Calculated properties

rhombohedral Cr1 Mn3 O6 in R-3, no. 148, (01-12) surface plane, O termination above O and Mn, from the bulk band edges; r²SCAN+U; VBM depth below vacuum: 5.5 eV